First-principles data

Crystal & Space group & System & Method & Remark & Result \\
\hline
Zr2Rh & I4/mcm & (101) surface, 6.3 Å film & WC & doubtful: it includes the strain energy of another functional's geometry & surface energy σ 2.1 J m-2 \\
MoWSe$_{3}$Te & No. 12 & sheet, 2-layer & rev-vdW-DF2 & - & VBM depth below vacuum 4.8 eV \\
r-BN & No. 160 & sheet, 1L & HSE06@PBE & - & VBM depth below vacuum 6.6 eV \\
NiAuSn8 & C222 & (010) surface, 17.1 Å film & DFT (PBEsol) & doubtful: it includes the strain energy of another functional's geometry & surface energy σ 0.6 J m-2 \\
Hg$_{2}$AsI & No. 160 & - & DFT (LDA) & - & mean density of states in a window of roughly ±0.2 eV centred on E$_{F}$ 0.100 states/eV per atom \\
Al$_{4}$GeO$_{8}$ & No. 12 & (001) face, 7.6-Å-thick slab & rigid-ion Morse (force field) & - & surface energy σ 2.2 J m-2 \\
full-Heusler AlNi$_{2}$Mn & - & (110) face, 4.0-Å-thick slab & DFT (PBEsol) & - & work function Φ 4.6 eV \\
Sn$_{2}$Pb$_{3}$CdS$_{6}$ & No. 6 & - & PET-MAD-S 1.6 (machine-learned potential) & - & heat of formation -0.6 eV atom⁻¹ \\
rutile GeO$_{2}$ & - & (100) face, 9.0-Å-thick slab & PBE+D3(BJ) & - & VBM depth below vacuum 8.4 eV \\
In$_{2}$Mg$_{2}$Ba$_{4}$Si$_{3}$Ge & No. 42 & - & PET-MAD-S 1.6 (machine-learned potential) & - & heat of formation -0.5 eV atom⁻¹ \\
CaK$_{2}$C$_{2}$O$_{6}$ & No. 12 & neutral K vacancy defect (VK), 33-atom supercell, referenced to the pure elements & DFT (PBEsol) & doubtful: it relaxed to a cell whose proportions differ from the given one's by over 8% & E$_{form}$ 3.9 eV \\
Cd$_{2}$PI & No. 160 & (11-20) face, 8.7-Å-thick slab & PBE+D3 & - & electron affinity χ 3.7 eV \\